First-principles data

| Formula | Space group | System | Method | Remark | Result |
|---|---|---|---|---|---|
| zinc oxide (ZnO) | - | Zn-site Pt (Pt_Zn), net magnetization 1 μB (q = +1), 0 μB (q = 0) | HSE06 + one-dimensional multiphonon theory | the spin is unsure; from an extrapolated curve; such values missed their lab check badly, and real capture can be far faster | direct multiphonon capture cross-section at 300 K (hole capture at charge 0) 1.6e-18 cm²; direct multiphonon capture cross-section at 150 K (hole capture at charge 0) 3.9e-19 cm²; direct multiphonon capture cross-section at 450 K (hole capture at charge 0) 4.1e-18 cm²; direct multiphonon capture coefficient at 300 K (hole capture at charge 0) 1.4e-11 cm³/s; activation energy of the capture cross-section near 300 K (hole capture at charge 0) 0.06 eV |
| amorphous Ga-Zn-O with Ga:Zn = 1:2 | - | O atom (bonded to 1 Ga and 2 Zn; 3.22 Å from the defect) at an O vacancy holding one H (charge -1; as H on metal; the missing O was bonded to 1 Ga and 3 Zn; nearest metals Zn at 1.8 Å, Zn at 1.9 Å, Ga at 2.3 Å, Zn at 2.4 Å and Zn at 3.3 Å) | HSE06 on r2SCAN geometries | such values missed their lab check; a learned potential made the glass; metals trap two of the electrons, and in HSE06 such forms are almost never as stable as charge +1; includes a lasting rearrangement of the glass | quadrupole coupling C_Q of ¹⁷O 4.63 MHz |
| monoclinic hafnium oxide | - | Si–Mg defect pair (Si_Hf–Mg_Hf), charge -1, spin 1/2, about C1 symmetry, nucleus: Mg with 6 O at 2.06 to 2.30 Å, part of the defect, 3.1 Å from the atom with the most spin | HSE | this charge is never the stable one; the isotropic part lacks core polarization | principal ²⁵Mg hyperfine value (smallest in size) -0.16 MHz; principal ²⁵Mg hyperfine value (middle in size) 0.20 MHz; principal ²⁵Mg hyperfine value (largest in size) 0.20 MHz |
| short-circuited Pt(001)/BaTiO3(001)/Pt(001) capacitor with a tetragonal P4mm film | - | 17 cation planes, TiO2-terminated, fcc Pt strained to the film, abrupt single-domain model, Hf in place of all the outermost cations at the top interface, polarized toward the top interface | RPBE on r2SCAN+rVV10 geometries | the same calculation in HSE06 missed its lab check; a band edge may be pinned at the Fermi level | electron barrier (interface that the polarization points away from) 0.28 eV; electron barrier (interface that the polarization points toward) 0.45 eV; hole barrier (interface that the polarization points away from) 1.63 eV; hole barrier (interface that the polarization points toward) 1.46 eV |
| SnO | P4/nmm | cleavage on the (001) plane, litharge structure, cut between atomic planes 2.48 Å apart, with Sn outermost on both sides | r2SCAN+rVV10 | - | longitudinal elastic stiffness along the plane's normal 29 GPa |
| hydroxylated monoclinic ZrO2(-111) surface (4.5 bridging OH/nm²) | - | C atom (in C5H5Zr; bonded to H, 2 C and Zr; one of 5 alike) of the adsorbed product of the step O-H* + (O)2Zr(C5H5)(NMe2)* → (O)3Zr(C5H5)* + HNMe2 (earlier: ZrCp(NMe2)3 binds at O-H and loses NMe2 as HNMe2, then the grafted group loses NMe2 as HNMe2 to another O-H), θ = 0.75 nm⁻² | r2SCAN+rVV10 | the product may have lower forms | bond length C-H 1.08 Å; shortest bond length C-C 1.41 Å; longest bond length C-C 1.42 Å; bond length C-Zr 2.57 Å; height above the adsorbate-free surface's top heavy atom 3.1 Å |
| *Si(CH3)3(OC(CH3)(CHC(CH3)(O))) → *acac + *Si(CH3)3 step on copper (111) | - | acac: acetylacetonate | r2SCAN+rVV10//rev-vdW-DF2 | not checked against measurements | reaction energy (each species adsorbed separately) 0.24 eV |
| 4H-silicon carbide | P63mc, #186 | O–C defect pair (O_i–C_i), net magnetization 0 μB (q = +2), 1 μB (q = +1) | HSE | - | mass-weighted displacement ΔQ between the charge states (+2/+1) 0.73 amu^½ Å; largest displacement of an atom between the charge states (+2/+1) 0.08 Å |
| ruthenium (Ru) | Fm-3m, #225 | fully relaxed (110)[1-10] shear deformation | GGA-PBEsol | past the first instability in r2SCAN | true shear stress (at 29.8% shear strain) 28.5 GPa; true shear stress (at 31.5% shear strain) 25.2 GPa |
| gaseous La(NH2) | - | name: amidolanthanum | binary-encounter-Bethe (BEB) theory on G0W0 levels//ωB97X-D3(BJ) | not checked against measurements | peak total electron-impact ionization cross section 11.7 Å²; electron energy at the peak of the ionization cross section 46 eV |
| Rh(MeCp)(chd) adsorbed on Rh(211) precovered with 7.3 CO per nm² | - | 1.78 nm² cell, chd: 1,3-cyclohexadiene | RPBE//rev-vdW-DF2 | the same calculation in rev-vdW-DF2 missed its lab check on clean surfaces | adsorption energy (negative if bound) 1.14 eV |
| gallium nitride (GaN) | - | vacancy–Mg defect pair (V_Ga–Mg_Ga), net magnetization 2 μB (q = 0), 3 μB (q = -1), metastable geometry for q = 0 | DD-r2SCAN | may be a broken-symmetry spin state; the spin is unsure | transition level above valence band (0/-1) 1.38 eV; transition level below conduction band (0/-1) 2.31 eV |
| aqueous cleavage of the Zn-O bond of Zn(OH)(H2O)2-OGa(OH)2(H2O) (a cluster model of an oxide of In, Ga, Zn or Sn, such as IGZO or ITO) by acid hydrolysis with H3O⁺ | - | reactants plus 3 explicit H2O, etchant conc. 1 M, hydrolysis route | LC-ωPBE-D3(BJ)/SMD//B3LYP-D4 | this method missed its lab check; includes the metal's uptake of water; the metal may hold too few waters; forms with a further bridge, which can be much lower, were left out | Gibbs energy of the product complex relative to the separated reactants (25 °C) -33.4 kJ/mol |
| Zn diffusion along the coincidence interface of Cu(111) with N-terminated WC-type TaN(0001) | - | matched at 4:3 surface cells, rotated by 30°, TaN strained by -0.6% and -0.6% | GGA-PBEsol | the same calculation in r2SCAN missed its lab check; an idealized interface | migration barrier of the pair of substitutional Zn and a vacancy on Cu sites (along [-101]) 0.59 eV; migration barrier of the pair of substitutional Zn and a vacancy on Cu sites (along [1-21]) 0.59 eV |
| In-Ga-Zn oxide (amorphous, 1:3:6 metal atomic ratio) | - | O atom (bonded to 1 Ga and 2 Zn; 3.70 Å from the defect) at interstitial H (charge +1; as a hydroxyl; nearest metals Zn at 2.2 Å, Zn at 2.4 Å, Ga at 2.4 Å, In at 2.7 Å and Zn at 2.8 Å) | HSE06 on r2SCAN geometries | such values missed their lab check; a learned potential made the glass | quadrupole coupling C_Q of ¹⁷O 4.22 MHz |
| the aqueous oxidation of the Si-Ge bond of SiH2-Ge on an edge of a ten-atom cage cut from silicon and capped with H, as on a (100) face, with Si elsewhere (a cluster model of SiGe) by peracetic acid | - | 3 further explicit waters, etchant at 1 mol/L, one-step oxidation | r2SCAN-D4/SMD//B3LYP-D4 | this method missed its lab check; a structure keeps a stray imaginary mode; ωB97M-V's barriers for Ge and SiGe are far above those from measured etch rates | Gibbs energy barrier at 25 °C (largest rise from the reactants or any minimum reached first) 73.9 kJ/mol; log10 of the Eyring rate per bond in s⁻¹ (25 °C, 1 mol/L of etchant) -0.2 |
| InSb (F-43m) with Se on 6.25% of the Sb sites (9.0×10²⁰ cm⁻³) | - | periodic array of neutral dopants, at the undoped r2SCAN+rVV10 lattice, no spin-orbit coupling | LAK on r2SCAN geometries | the same calculation in HSE06 missed its lab check; the sampled k-points may miss some valleys | rise of the absorption edge (undoped host with as many electrons in jellium) 1.058 eV; optical effective mass (undoped host with as many electrons in jellium) 0.209 m_e; unscreened plasma energy (undoped host with as many electrons in jellium) 2.44 eV |
| IrSi | Pnma | neutral Ir vacancy, rich limits set by the pure elements or spontaneous vacancies, ignoring other compounds | RPBE on r2SCAN geometries | not checked against measurements | formation energy (Ir-rich) 1.65 eV; formation energy (Si-rich) 0.32 eV |
| NiCl2(10-14) slab | - | reaction Ni(CH3COO)2* → Ni vacancy + Ni(CH3COO)2(g) at a top Ni atom (originally bonded to 5 Cl), 1.44 nm² surface cell | HSE06-D3(BJ)//r2SCAN+rVV10 | not checked against measurements; a structure isn't fully relaxed; another spin state is close in energy | desorption energy of the etch product 2.95 eV |
| vanadium aluminum carbide (V2AlC) | P63/mmc, #194 | vanadium-site Os (Os_V) | PBEsol on r2SCAN geometries | not checked against measurements | solution energy (against bulk Os and bulk V) 1.41 eV |
| ligand redistribution WF6(g) + Ga(CH3)3(g) → W(CH3)F5(g) + Ga(CH3)2F(g) | - | - | r2SCAN-D4//ωB97X-D3(BJ) | not checked against measurements | reaction enthalpy at 298 K 48.3 kJ/mol |
| α-cristobalite SiO2(101) with 4.9 single silanols per nm² | - | band of the antisymmetric C-H stretch of CH3 bonded to C (2 modes per cell) at the reacting site after the step O-SiMe3* + ZnEt2 → O-ZnEt* + SiMe3Et (earlier: SiMe3(NMe2) binds at O-H and loses NMe2 as HNMe2), 1.6 nm² cell | GGA-PBEsol | such values missed their lab check in r2SCAN+rVV10; the product may have lower forms | harmonic wavenumber (intensity-weighted mean) 3012 cm-1 |
| amorphous In-Ga oxide (In:Ga = 2:1) | - | O atom (bonded to 3 In; 3.09 Å from the defect) at an O vacancy (charge +2; the missing O was bonded to 1 In and 2 Ga; nearest metals Ga at 2.6 Å, In at 2.7 Å, In at 2.9 Å, Ga at 2.9 Å and Ga at 3.5 Å) | r²SCAN | not checked against measurements; a learned potential made the glass; includes a lasting rearrangement of the glass; without the cell's charged background, about 0.2 eV higher per unit of positive charge; with the core hole its sign may differ | initial-state O 1s binding-energy shift (relative to its element's mean in the defect-free film) -0.48 eV; initial-state O 1s binding-energy shift (relative to the same atom without the defect) 0.10 eV |
| the gas-phase oxidative addition Rh(CH2CHCH2)(CO)2 + SiH4 → RhH(CH2CHCH2)(SiH3)(CO)2 | - | - | PBE0-D3(BJ)//ωB97X-D3(BJ) | the same calculation in ωB97M-V missed its lab check on transition metals' reaction enthalpies | reaction enthalpy at 298 K -18.5 kJ/mol |